Calculated properties

non-crystalline Si₁₆.₉B₁₀.₅Al₅.₈Ge₂.₉O₆₄
functional: r²SCAN
remark: a learned potential made the glass
static dielectric constant: 4.252

amorphous In2O3, Ru on In's site
functional: HSE06
remark: this method failed its lab check; a learned potential made the glass; often metastable
standard deviation over sites of the transition level above valence band (+1/0): 0.26 eV

non-crystalline PTe₃Se₆
functional: r2SCAN+rVV10
remark: a learned potential made the glass
mean Born charge (P): 1.83 e
mean Born charge (Se): -0.76 e
mean Born charge (Te): 0.90 e

non-crystalline Hf₂₇.₉Al₆.₅O₆₅.₆
functional: r2SCAN+rVV10
remark: a learned potential made the glass; this method failed its lab check; its conductivities tend to be low
Allen-Feldman thermal conductivity (600 K): 1.04 W/(m K)